Task: estimate the MACE-MPA-0 (machine-learned potential) result for P2ScTa in R-3m.
Answer: V/N 16.7 Å³ per atom

Task: estimate the rVV10 result for N2S6V in R3 (under biaxial strain of +0.75% in the (0001) plane).
Answer: V/N 18.1 Å³ per atom